First-principles data

Q: What does LDA give for lithium- and tantalum-codoped wurtzite AlN, with 8.33% and 8.33% of cation sites occupied, respectively (no applied stress, one SQS realization with cell contents Al₄₀Li₄Ta₄N₄₈, uniformly poled (one domain)) (remark: the same calculation in r2SCAN+rVV10 missed its lab check)?
A: The d33 is 18.0 pm/V, the d31 is -6.0 pm/V, the d15 is -2.9 pm/V and the effective piezoelectric coefficient d33,f of a clamped film along c is 11.66 pm/V.

Q: What does r²SCAN+rVV10 give for orthorhombic Pca2_1 ZrO₂ with Y and Ti on 12.5% and 6.25% of the cation sites and compensating V_O on 3.12% of the O sites (stress-free, one Zr₂₆Y₄Ti₂O₆₂ SQS, monodomain, 1 = long axis, 3 = polarization direction with fluorite as the nonpolar reference) (remark: not checked against measurements; the polar phase is strongly distorted)?
A: The d33 is -1.0 pm/V, the d31 is -0.6 pm/V, the d32 is -1.2 pm/V, the d15 is 0.3 pm/V, the d24 is 11.9 pm/V and the effective piezoelectric coefficient d33,f of a clamped film along c is -1.58 pm/V.

Q: What does HSE give for wurtzite AlN with 25% Sc on the cation sublattice (no applied stress, one SQS realization with cell contents Al₃₆Sc₁₂N₄₈, uniformly poled (one domain))?
A: The d33 is 15.0 pm/V, the d31 is -5.5 pm/V, the d15 is -2.4 pm/V and the effective piezoelectric coefficient d33,f of a clamped film along c is 9.20 pm/V.

Task: estimate the LDA result for HfO₂ in the polar orthorhombic Pca2_1 structure with W replacing 6.25% of the cations and 3.12% of the cation sites left empty for charge compensation (stress-free, one Hf₂₉W₂O₆₄ SQS, monodomain, 1 = long axis, 3 = polarization direction with fluorite as the nonpolar reference) (remark: not checked against measurements).
Answer: d33 -2.7 pm/V, d31 -2.3 pm/V, d32 -1.5 pm/V, d15 -1.8 pm/V, d24 6.8 pm/V and effective piezoelectric coefficient d33,f of a clamped film along c -3.96 pm/V

Task: estimate the LDA result for zinc- and hafnium-codoped wurtzite GaN, with 16.7% and 16.7% of cation sites occupied, respectively (no applied stress, one SQS realization with cell contents Ga₃₂Zn₈Hf₈N₄₈, uniformly poled (one domain)) (remark: the same calculation in r2SCAN+rVV10 missed its lab check).
Answer: d33 9.8 pm/V, d31 -3.9 pm/V, d15 -3.8 pm/V and effective piezoelectric coefficient d33,f of a clamped film along c 6.33 pm/V

Q: What does r²SCAN+rVV10 give for wurtzite AlN with Si on 18.8% of the cation sites and compensating vacancies on 6.25% of the cation sites (stress-free, one quasi-random Al36Si9N48 cell, single domain) (remark: this method missed its lab check)?
A: The d33 is 5.6 pm/V, the d31 is -2.2 pm/V, the d15 is -2.6 pm/V and the effective piezoelectric coefficient d33,f of a clamped film along c is 4.30 pm/V.

Q: What does GGA-PBEsol give for magnesium- and titanium-codoped wurtzite Al₀.₆₇Sc₀.₃₃N, with 2.08% and 2.08% of cation sites occupied, respectively (no applied stress, one SQS realization with cell contents Al₃₀Sc₁₆TiMgN₄₈, uniformly poled (one domain)) (remark: the same calculation in r2SCAN+rVV10 missed its lab check)?
A: The d33 is 35.2 pm/V, the d31 is -12.3 pm/V, the d15 is -2.4 pm/V and the effective piezoelectric coefficient d33,f of a clamped film along c is 16.40 pm/V.

Q: What does r²SCAN+rVV10 give for polar orthorhombic (Pca21) HfO2 with Y on 6.25% of the cation sites, compensating vacancies on 1.56% of the O sites and uncompensated vacancies on 3.12% of the O sites (stress-free, one quasi-random Hf30Y2O61 cell, single domain, axis 1 the long one and 3 along the polarization as counted from fluorite) (remark: not checked against measurements; an electronic state is unsure)?
A: The d33 is -3.0 pm/V, the d31 is -1.6 pm/V, the d32 is -1.7 pm/V, the d15 is -1.8 pm/V, the d24 is 6.1 pm/V and the effective piezoelectric coefficient d33,f of a clamped film along c is -4.10 pm/V.

Q: What does HSE give for wurtzite ZnO with Cd on 25% of the cation sites (stress-free, one quasi-random Zn36Cd12O48 cell, single domain) (remark: the same calculation in r2SCAN+rVV10 missed its lab check)?
A: The d33 is 13.7 pm/V, the d31 is -6.4 pm/V, the d15 is -12.2 pm/V and the effective piezoelectric coefficient d33,f of a clamped film along c is 6.73 pm/V.

Q: What does r²SCAN give for wurtzite AlN with Be on 12.5% of the cation sites and Hf on 12.5% of the cation sites (stress-free, one quasi-random Al36Be6Hf6N48 cell, single domain) (remark: the same calculation in r2SCAN+rVV10 missed its lab check)?
A: The d33 is 12.0 pm/V, the d31 is -4.6 pm/V, the d15 is -1.6 pm/V and the effective piezoelectric coefficient d33,f of a clamped film along c is 7.93 pm/V.

Task: estimate the HSE result for wurtzite Zn₀.₆₇Mg₀.₃₃O with 4.17% Sr on the cation sublattice (no applied stress, one SQS realization with cell contents Zn₃₀Mg₁₆Sr₂O₄₈, uniformly poled (one domain)) (remark: the same calculation in r2SCAN+rVV10 missed its lab check).
Answer: d33 14.4 pm/V, d31 -6.4 pm/V, d15 -9.4 pm/V and effective piezoelectric coefficient d33,f of a clamped film along c 7.51 pm/V

Q: What does GGA-PBEsol give for polar orthorhombic (Pca21) HfO2 with Ce on 18.8% of the cation sites (stress-free, one quasi-random Hf26Ce6O64 cell, single domain, axis 1 the long one and 3 along the polarization as counted from fluorite) (remark: not checked against measurements)?
A: The d33 is -2.4 pm/V, the d31 is -1.5 pm/V, the d32 is -1.7 pm/V, the d15 is -1.1 pm/V, the d24 is 8.8 pm/V and the effective piezoelectric coefficient d33,f of a clamped film along c is -3.51 pm/V.

Q: What does r²SCAN+rVV10 give for ZrO₂ in the polar orthorhombic Pca2_1 structure with Mo replacing 12.5% of the cations and 6.25% of the cation sites left empty for charge compensation (stress-free, one Zr₂₆Mo₄O₆₄ SQS, monodomain, 1 = long axis, 3 = polarization direction with fluorite as the nonpolar reference) (remark: not checked against measurements; uncertain, as one strain is very soft; functionals disagree widely)?
A: The d33 is -1.9 pm/V.

Q: What does HSE give for polar o-HfO₂ with 6.25% of the cations replaced by Sn (stress-free, one Hf₃₀Sn₂O₆₄ SQS, monodomain, 1 = long axis, 3 = polarization direction with fluorite as the nonpolar reference) (remark: not checked against measurements)?
A: The d33 is -2.7 pm/V, the d31 is -7.8 pm/V, the d32 is -1.2 pm/V, the d15 is -5.8 pm/V, the d24 is 4.3 pm/V and the effective piezoelectric coefficient d33,f of a clamped film along c is -4.45 pm/V.

Q: What does GGA-PBEsol give for wurtzite AlN with 33.3% Dy on the cation sublattice (no applied stress, one SQS realization with cell contents Al₃₂Dy₁₆N₄₈, uniformly poled (one domain)) (remark: the same calculation in r2SCAN+rVV10 missed its lab check)?
A: The d33 is 18.6 pm/V, the d31 is -8.0 pm/V, the d15 is -5.7 pm/V and the effective piezoelectric coefficient d33,f of a clamped film along c is 9.62 pm/V.

Task: estimate the GGA-PBEsol result for orthorhombic Pca2_1 HfO₂ with Gd and Sc on 3.12% and 3.12% of the cation sites and compensating V_O on 1.56% of the O sites (stress-free, one Hf₃₀GdScO₆₃ SQS, monodomain, 1 = long axis, 3 = polarization direction with fluorite as the nonpolar reference) (remark: not checked against measurements).
Answer: d33 -1.9 pm/V, d31 -2.3 pm/V, d32 -1.7 pm/V, d15 -2.3 pm/V, d24 8.0 pm/V and effective piezoelectric coefficient d33,f of a clamped film along c -3.25 pm/V